Q: What does DFT-r2SCAN give for TiP-type HfP (space group P63/mmc)?
A: The calculated band gap including spin-orbit coupling is 0.00 eV.

Task: estimate the DFT-HSE06 result for a chemically disordered alloy of Sc$_x$Y$_{1-x}$AlO$_3$ (x = 0.875) (space group Pnma).
Answer: calculated band gap including spin-orbit coupling 6.56 eV, calculated direct band gap 6.79 eV and calculated band gap bowing parameter 1.30 eV